Simulation summary

Crystal, Space group, Method, Remark, ΔE_f [eV per atom]
orthorhombic CaGeSi, Imma, rVV10, doubtful: it includes the strain energy of another functional's geometry, -0.20
monoclinic In2PbGeI4Br2, Cm, DFT-LDA, -, -0.81
MgZnTiSnO6, R3, RPA@r2SCAN, -, -2.48
monoclinic CaSnC4N4S4, C2, vdW-DF-cx, doubtful: it includes the strain energy of another functional's geometry, -0.19
rhombohedral FeNi5Te6, R-3, DFT (PBEsol), -, -0.18
trigonal ScAgTe2, P-3m1, r2SCAN+rVV10, doubtful: it includes the strain energy of another functional's geometry, -0.93
tetragonal CuTiP2, P4/nmm, MS-B86bl, -, -0.59
IrAgIn2, Pmmm, SOGGA, -, -0.01
tetragonal TiRh4Zn2Mg, P4/mmm, MS-PBEl, doubtful: it includes the strain energy of another functional's geometry, -0.65
orthorhombic BaCu2GeSe4, I222, DFT-LDA, -, -0.66
In2GaAsP2, Cm, PET-OMat-S (machine-learned potential), -, -0.01
tetragonal K5PS, P4/mmm, SOGGA, -, -0.50